Within DD-PBE0 on HSE06 geometries, N on O's site next to N on O's site in α-Al2O3 (R-3c) (charge +1, spin 1/2, about C1 symmetry, nucleus: Al with 4 O at 1.76 to 2.22 Å and 2 N at 1.86 to 2.05 Å, 2.05 Å from the atom with the most spin) (remark: the isotropic part lacks core polarization) is found to have a ²⁷Al Fermi contact coupling A_iso of -26.7 MHz and a b(²⁷Al) = (A_∥ − A_iso)/2 of 3.90 MHz.